Computed values

| Compound | System | Theory | Remark | Axial ¹⁸³W hyperfine coupling b (A∥ = a + 2b) [MHz] |
|---|---|---|---|---|
| monoclinic HfO2 | nearest-neighbor Ba_Hf–W_Hf pair, charge -2, spin 1, about C1 symmetry, nucleus: W with 7 O at 1.94 to 2.27 Å, part of the defect and with the most spin | DD-PBE0 on HSE06 geometries | transition-metal guests' couplings missed their lab check; the orbital term is left out, and may be large; the isotropic part lacks core polarization | -9.04 |